Q: What does LAK on r²SCAN geometries give for InGaZnO4 (R3m) with Sb on 11.1% of the In sites (1.4×10²¹ cm⁻³) (crystal with Ga and Zn in separate layers, periodic array of neutral dopants, at the undoped r2SCAN lattice, no spin-orbit coupling) (remark: not checked against measurements)?
A: The doping-induced valence band edge shift (aligned at the host cores) is -0.003 eV, the VBM spectral weight is 99 % and the atom-projected weight of Sb at the valence band edge E_V is 0.0 %.

Q: What does r²SCAN+rVV10//rev-vdW-DF2 give for Rh(CH2CHCH2)2/RhAl(110) with mixed Al/Rh termination (remark: the same calculation in rev-vdW-DF2 missed its lab check)?
A: The E_f [reference phases: Rh(s), CH4(g), H2(g)] is 5.40 eV.

Task: estimate the optB88-vdW//rev-vdW-DF2 result for the reaction SiH3CH3* → CH3* + SiH3* on Si-terminated Mo3Si(110) (remark: the same calculation in rev-vdW-DF2 missed its lab check).
Answer: transition-state energy relative to the adsorbed reactant 0.96 eV and apparent activation barrier, referenced to the gas-phase reactant -0.34 eV

Task: estimate the RPBE//rev-vdW-DF2 result for CH3NCH2* dissociation into CH3NCH* and H* on the Si-terminated C49-TiSi2(021) surface (a < c < b).
Answer: transition-state energy relative to the adsorbed reactant 0.76 eV and apparent activation barrier, referenced to the gas-phase reactant 0.06 eV

Task: estimate the DFT-PBEsol result for the band of the antisymmetric C-H stretch of CH3 bonded to C (2 modes per cell) at the reacting site after the step N-H* + Si(nPr)Cl3 → N-Si(nPr)Cl2* + HCl on NH2/NH-terminated β-Si3N4(0001) (6.0 NH2 nm⁻², 6.0 NH nm⁻²) (1.5 nm² cell) (remark: not checked against measurements; the product may have lower forms; rough, from few k-points).
Answer: absolute IR intensity A per cell (E ∥ surface, both directions summed) 60 km/mol

Q: What does ωB97X-D3(BJ) give for gaseous NiHCl(CO)3?
A: The molecular dipole moment is 4.06 D.

Task: estimate the ωB97M-V//r²SCAN+rVV10 result for S adsorbed on Si(100)-(2×1):Cl, one Cl per dimer atom (coverage 0.85 per nm²) (remark: not checked against measurements; a bond of the surface opens).
Answer: adsorbate binding energy E_b (more negative = stronger binding) -4.22 eV

Q: What does PBE0-D3(BJ)//ωB97X-D3(BJ) give for the vapor-phase elimination of atomic F from SeOF4 to give SeOF3 (remark: not checked against measurements)?
A: The energy required to break the bond at T = 0 K is 2.88 eV.